Computed values

| crystal | symmetry | case | theory | remark | result |
|---|---|---|---|---|---|
| RbAlSbH | R3m | (11-20) face, 4.4 Å film | sX-LDA | - | electron affinity 2.06 eV |
| Sc6Ga2O | Fm-3m | neutral vacancy on the Sc sublattice (V_{Sc}), 36-atom cell | r2SCAN meta-GGA | - | mean density of states in a window of roughly ±0.4 eV centred on EF 0.934 states/eV per atom |
| MgS | P42/mnm | (001) face, 10.2 Å film | vdW-DF-cx | doubtful: it includes the strain energy of another functional's geometry | surface energy 0.76 J m-2 |
| Cu2HfSe3 | P21/m | - | r²SCAN+D3(BJ)-ATM | - | formation energy per atom -0.81 eV per atom |